First-principles data

the theta-aluminium oxide (100) surface (film 22.9 angstroms in thickness) was studied in SevenNet-l3i5 (machine-learned potential), where its surface energy γ equals 0.6 J/m². In the lab, Al2O3 (phase not stated) shows a mean surface energy of 0.905 J/m² (face).

Within PET-OMAD-S (machine-learned potential), the hafnium mononitride (10-10) surface (P6_3/mmc) (film 8.2 angstroms in thickness) is found to have a surface energy γ of 2.0 J/m².

Within DFT-PBE, the (110) surface of Ti3Pd5 (P4/mmm) (9.3 Å film) is found to have a surface energy γ of 1.5 J/m².

the CuPt-type InGaP2 (11-20) surface (film 4.0 angstroms in thickness) was studied in PBEsol+D3(BJ) (remark: doubtful: it includes the strain energy of another functional's geometry), where its surface energy γ equals 0.8 J/m².

Within DFT-PBE, the anatase-type zirconium oxide (001) surface (I4_1/amd) (film 8.0 angstroms in thickness) (remark: doubtful: it includes the strain energy of another functional's geometry) is found to have a surface energy γ of 1.1 J/m². In the lab, ZrO2 (monoclinic, P21/c) shows a mean surface energy of 3.4 J/m² (surface enthalpy, anhydrous surface, averaged over facets, calorimetry on nanoparticles).

the CuGaSSe (010) surface (Cc) (film 11.5 angstroms in thickness) was studied in DFT (LDA) (remark: doubtful: it includes the strain energy of another functional's geometry), where its surface energy γ equals 0.6 J/m².

Within DFT-PBEsol, the Ti2AgCu (110) surface (P4mm) (film 4.5 angstroms in thickness) is found to have a surface energy γ of 1.9 J/m².

the Ti2SiGe (010) surface (C2/m) (film 3.7 angstroms in thickness) was studied in DFT (LDA) (remark: doubtful: it includes the strain energy of another functional's geometry), where its surface energy γ equals 2.1 J/m².

Within SevenNet-l3i5 (machine-learned potential), the La2GaAlO6 (100) surface (I4/m) (film 8.1 angstroms in thickness) is found to have a surface energy γ of 1.0 J/m².

Within MACE-MPA-0 (machine-learned potential), the full-Heusler TiRu2Al (110) surface (film 12.8 angstroms in thickness) is found to have a surface energy γ of 2.5 J/m².

Within MACE-MPA-0 (machine-learned potential), the NbSi2C3 (11-20) surface (P3m1) (film 9.4 angstroms in thickness) is found to have a surface energy γ of 2.0 J/m².

the CoAuSi2 (100) surface (Pmn2_1) (film 3.5 angstroms in thickness) was studied in DFT-PBE, where its surface energy γ equals 1.1 J/m².